Calculated properties

When the reaction Hf(CH3O)(MeCp)2(NH2)* → Hf(MeCp)2(NH2)* + CH3O* on Hf/N-terminated HfN(100) is calculated with rev-vdW-DF2, the d(Hf–O) at the transition state for the bond being cleaved is 3.48 Å, the magnitude of the TS imaginary frequency with the slab atoms held fixed is 102 cm⁻¹, the q_ads(TS), net Bader charge is -0.79 e and the zero-point energy contribution to the forward activation barrier is 0.02 eV.